DFT results

formula & space group & case & theory & defect formation enthalpy ΔH$_f$ [eV] \\
\hline
V$_6$GeSb & #200 & neutral vacancy on the Ge sublattice ($\mathrm{v_{Ge}}$), 32-atom supercell, elemental reference states & PBEsol & 5.68 \\